DFT results

* W(110) (clean surface), reaction APTES → Si(OEt)2(C3H8N)* + OEt* (APTES = (3-aminopropyl)triethoxysilane), 1.13 nm² supercell: r2SCAN+rVV10 Bader charge of the reacting W atom at the transition state 0.34 e, Bader charge of the reacting Si atom at the transition state 2.03 e, Bader charge of the reacting O atom at the transition state -1.23 e